tetragonal CoNi2Pt (No. 123) by phonons alone in PBEsol, with the spins held in order, at 300 K -> phonon-limited electrical resistivity at room temperature 2.95 uOhm cm, electron mean free path due to electron-phonon scattering at room temperature 48.8 nm
hexagonal Ti2InP (No. 194), spin-orbit: if heavy by phonons alone in r2SCAN, at 300 K -> phonon-limited electrical resistivity at room temperature 33.79 uOhm cm, conduction-electron mean free path at room temperature calculated with r2SCAN plus any correction for spin-orbit interaction 9.6 nm
V9ON8 (P-6m2), spin-orbit: if heavy by phonons alone in r2SCAN, at 300 K -> phonon-limited electrical resistivity at room temperature 15.36 uOhm cm, conduction-electron mean free path at room temperature calculated with r2SCAN plus any correction for spin-orbit interaction 26.0 nm
hexagonal Ti2PN (No. 194), spin-orbit: if heavy by phonons alone in r2SCAN, at 300 K -> phonon-limited electrical resistivity at room temperature 21.28 uOhm cm, conduction-electron mean free path at room temperature calculated with r2SCAN plus any correction for spin-orbit interaction 15.0 nm
Fe2MnGa (P4/mmm) by phonons alone in PBEsol, with the spins held in order, at 300 K (remark: relaxed again to a c axis 6% shorter than its try's) -> phonon-limited electrical resistivity at room temperature 20.94 uOhm cm, electron mean free path due to electron-phonon scattering at room temperature 6.1 nm
hexagonal tantalum nitride (No. 189), spin-orbit: if heavy by the Boltzmann equation for a metal (on r2SCAN's electron-phonon coupling, with PBEsol's spin-orbit correction) -> phonon-limited electrical resistivity at room temperature 12.14 uOhm cm, electrical resistivity due to phonon scattering at room temperature in the direction of highest conductivity (r²SCAN plus any spin-orbit coupling correction) 12.05 uOhm cm, r2SCAN electrical resistivity anisotropy ratio (max/min, including any SOC correction) 1.03, conduction-electron mean free path at room temperature calculated with r2SCAN plus any correction for spin-orbit interaction 32.1 nm, r2SCAN Drude scattering time τ of electrons at room temperature, including any SOC correction 39.4 fs, r2SCAN resistivity of a square wire of width 8 nm at room temperature, including any spin-orbit correction 31.3 uOhm cm; vs experiment: resistivity 128 μΩ cm (ε)
Nb5TcNi2B6 (Cm), spin-orbit: if heavy by phonons alone in r2SCAN, at 300 K -> phonon-limited electrical resistivity at room temperature 41.65 uOhm cm, conduction-electron mean free path at room temperature calculated with r2SCAN plus any correction for spin-orbit interaction 4.9 nm
orthorhombic Y3BiTe2 (No. 71), spin-orbit: if heavy by the Boltzmann equation for a metal (on r2SCAN's electron-phonon coupling, with PBEsol's spin-orbit correction) -> phonon-limited electrical resistivity at room temperature 36.06 uOhm cm, electrical resistivity due to phonon scattering at room temperature in the direction of highest conductivity (r²SCAN plus any spin-orbit coupling correction) 34.52 uOhm cm, r2SCAN electrical resistivity anisotropy ratio (max/min, including any SOC correction) 1.11, conduction-electron mean free path at room temperature calculated with r2SCAN plus any correction for spin-orbit interaction 4.9 nm, r2SCAN Drude scattering time τ of electrons at room temperature, including any SOC correction 6.4 fs, r2SCAN resistivity of a square wire of width 8 nm at room temperature, including any spin-orbit correction 46.5 uOhm cm
Zr2TiB6 (P6/mmm), spin-orbit: if heavy by phonons alone in r2SCAN, at 300 K -> phonon-limited electrical resistivity at room temperature 6.25 uOhm cm, conduction-electron mean free path at room temperature calculated with r2SCAN plus any correction for spin-orbit interaction 41.8 nm
trigonal MgNiRhAl5 (No. 157), spin-orbit: if heavy by phonons alone in r2SCAN, at 300 K -> phonon-limited electrical resistivity at room temperature 29.13 uOhm cm, conduction-electron mean free path at room temperature calculated with r2SCAN plus any correction for spin-orbit interaction 12.8 nm
orthorhombic Co2Cu (No. 71) by phonons alone in PBEsol, with the spins held in order, at 300 K -> phonon-limited electrical resistivity at room temperature 2.54 uOhm cm, electron mean free path due to electron-phonon scattering at room temperature 54.3 nm
hexagonal Hf5CuSb3 (No. 193), spin-orbit: if heavy by the Boltzmann equation for a metal (on r2SCAN's electron-phonon coupling, with PBEsol's spin-orbit correction) -> phonon-limited electrical resistivity at room temperature 54.21 uOhm cm, electrical resistivity due to phonon scattering at room temperature in the direction of highest conductivity (r²SCAN plus any spin-orbit coupling correction) 28.64 uOhm cm, r2SCAN electrical resistivity anisotropy ratio (max/min, including any SOC correction) 3.42, electron mean free path at room temperature 4.9 nm, r2SCAN Drude scattering time τ of electrons at room temperature, including any SOC correction 11.3 fs, r2SCAN resistivity of a square wire of width 8 nm at room temperature, including any spin-orbit correction 38.9 uOhm cm